Computed values

DFT-r2SCAN gives rock salt YN a mh* (Fröhlich model) of 0.53 m_e and a Fröhlich effective mass for electrons of 0.26 m_e.

DFT-r2SCAN gives BiInSe₃ in R3m, no. 160 a mh* (Fröhlich model) of 0.77 m_e and a Fröhlich effective mass for electrons of 0.19 m_e.